Calculated properties

Calculations on Sn₂Pt₂VSc(001) [Pmn2₁] (outermost layer a half layer of Pt, subsurface Pt, from the bulk band edges) with DFT-r2SCAN yield a conduction band minimum below the vacuum level of 4.04 eV.

Calculations on the (100) surface of SnBrCl [Pnma] (ending in Cl over Sn, from the bulk band edges) with DFT-HSE06 yield a conduction band minimum below the vacuum level of 3.07 eV.

With DFT-HSE06, we obtain for SnRb₂As₂(130) [Ibam] (outermost layer Rb, subsurface a half layer of As and As, from the bulk band edges) a conduction band minimum below the vacuum level of 1.25 eV.

Calculations on BiOSe(112) [I4/mmm] (outermost layer Bi, subsurface Se, from the bulk band edges) with DFT-r2SCAN yield a conduction band minimum below the vacuum level of 4.00 eV.

With DFT-r2SCAN, we obtain for ordered Hf₀.₅Zr₀.₅O₂(11̄1) [P1̄] (outermost layer O, subsurface O and O, from the bulk band edges) a conduction band minimum below the vacuum level of 2.84 eV.

Calculations on IrCuSr₃O₆(110) [C2/c] (outermost layer SrO, subsurface O, from the bulk band edges) with DFT-HSE06 yield a conduction band minimum below the vacuum level of 2.49 eV.

With r²SCAN+rVV10, we obtain for Y₃LaSe₆(100) [P2₁/m] (outermost layer Se, subsurface Y, Se and Se, from the bulk band edges) a conduction band minimum below the vacuum level of 4.09 eV.

With DFT-HSE06, we obtain for In₂ZnTeSe₃(001) [P1] (outermost layer a half layer of In, subsurface 2 Se, from the bulk band edges) a conduction band minimum below the vacuum level of 4.36 eV.

With DFT-r2SCAN, we obtain for Zr₃As₄O₂₀(010) [P1̄] (outermost layer O, subsurface O and O, from the bulk band edges) a conduction band minimum below the vacuum level of 7.01 eV.

Calculations on ordered CuGa₀.₅Al₀.₅S₂(102) [I4̄] (outermost layer Cu₂GaAlS₄, subsurface Cu₂GaAlS₄, from the bulk band edges) with DFT-HSE06 yield a conduction band minimum below the vacuum level of 3.55 eV.

With r²SCAN+U, we obtain for SnSc₂MnO₆(101̄4) [R3] (outermost layer O, subsurface 2 O, from the bulk band edges) a conduction band minimum below the vacuum level of 3.38 eV.

Calculations on hexagonal YH₃(101̄0) [P6₃cm] (outermost layer H, subsurface YH, H and YH₃, from the bulk band edges) with DFT-HSE06 yield a conduction band minimum below the vacuum level of 2.63 eV.

Calculations on the (100) surface of Na4P4O8N4H4·2H2O [C2/c] (ending in half a plane of Na2H2 over O, from the bulk band edges) with DFT-r2SCAN yield a conduction band minimum below the vacuum level of 0.58 eV.

Calculations on NaYB₄H₁₆(110) [C222₁] (outermost layer Na, subsurface 3 H, from the bulk band edges) with DFT-HSE06 yield a conduction band minimum below the vacuum level of 1.45 eV.

With r²SCAN+U, we obtain for the (01-1) surface of CaFe2(P2O7)2 [P-1] (ending in 2 O over O, from the bulk band edges) a conduction band minimum below the vacuum level of 5.58 eV.

With r²SCAN+U, we obtain for the (20-1) surface of Ba2Ti6O13 [C2/m] (ending in O over O and Ba, from the bulk band edges) a conduction band minimum below the vacuum level of 2.48 eV.

With DFT-r2SCAN, we obtain for PtCeBa₂O₆(111) [Fm3̄m] (outermost layer a half layer of Pt, subsurface BaO₃, from the bulk band edges) a conduction band minimum below the vacuum level of 2.94 eV.

With DFT-r2SCAN, we obtain for Er₂SrS₄(100) [Pnma] (outermost layer Sr, subsurface S, from the bulk band edges) (remark: 4f levels left out) a conduction band minimum below the vacuum level of 2.66 eV.

Calculations on Mn₂MgO₄(110) [Cm] (outermost layer a half layer of Mn, subsurface Mg, from the bulk band edges) with DFT-HSE06 yield a conduction band minimum below the vacuum level of 2.37 eV.

With DFT-r2SCAN, we obtain for Ag₃P₁₁(201̄) [Cm] (outermost layer P, subsurface Ag, from the bulk band edges) a conduction band minimum below the vacuum level of 4.05 eV.

With DFT-r2SCAN, we obtain for the (100) surface of ScAlN2 [Pmc21] (ending in ScN over AlN, from the bulk band edges) a conduction band minimum below the vacuum level of -0.12 eV.

Calculations on Y₃Ba₂Si₂O₈F₅(100) [Pba2] (outermost layer F, subsurface O, from the bulk band edges) with DFT-r2SCAN yield a conduction band minimum below the vacuum level of 1.12 eV.

Calculations on the (001) surface of CuAs2 [P21/c] (ending in CuAs over As, from the bulk band edges) with DFT-HSE06 yield a conduction band minimum below the vacuum level of 4.06 eV.

With DFT-r2SCAN, we obtain for Ga₂Ti₆O(111) [Fm3̄m] (outermost layer O, subsurface Ti₃Ga, from the bulk band edges) a conduction band minimum below the vacuum level of 4.47 eV.